Simulation summary

rev-vdW-DF2 predicts that CHOH adsorbed on I-precovered Mo(110) with 5.3 I atoms per nm² (periodic surface cell of 1.12 square nanometres) (remark: this method missed its lab check on clean surfaces; an adsorbed state may be short-lived) has an adsorption energy difference from the bare surface (positive if weaker) of 0.65 eV.